Computed values

1. CsLiNpSe₃ (Cmcm): r2SCAN+rVV10 band centre from the valence band top (filled shells, Se 4p) -1.67 eV
2. LiCl₅ (Cm): r2SCAN+rVV10 shifted to the HSE06 gap theoretical onset above band gap 0.47 eV, onset of direct absorption at 10 per μm 3.94 eV, direct absorption at 589 nm 0.00 per μm, efficiency of an ideal solar cell 0.5 μm thick by direct absorption 0.5 %
3. SrRh₄Bi₁₂ (Im-3): r2SCAN+rVV10 mean Bader basin volume (Sr) 21.0 Å³, mean Bader basin volume (Rh) 20.6 Å³, mean Bader basin volume (Bi) 29.9 Å³
4. Na₆BeS₄ (P6₃mc): r2SCAN meta-GGA mean Bader basin volume (Na) 9.8 Å³, mean Bader basin volume (Be) 2.2 Å³, mean Bader basin volume (S) 39.6 Å³